First-principles data

DFT (PBEsol) predicts that 4H-SiC [P63mc] has an energy relative to the R3m phase of -0.47 meV/atom.